Simulation summary

## GaInS₂ (R3m), sheet, 4L
PBE+D3(BJ) results
calculated band gap: 0.78 eV

## Zn₂MgTe₃, (100) film, around 11 Å thick, {110} surface in the parent cubic setting, substitutional Se on the outermost Te sites
DFT-LDA results
calculated band gap: 1.65 eV